Calculated properties

Compound & Space group & System & Method & Remark & Isotropic component of the boron-11 hyperfine interaction [MHz] & ¹¹B anisotropic hyperfine constant b (A∥ = a + 2b) [MHz] \\
\hline
BN & F-43m & Mg on B's site next to Si on B's site, charge +1, spin 1/2, about Cs symmetry, nucleus: B with 4 N at 1.53 to 1.56 Å, 1.53 Å from the atom with the most spin, mean of 2 alike & r2SCAN on HSE06 geometries & in a test radical the isotropic part was over 25% off the all-electron value & -16.7 & 1.12 \\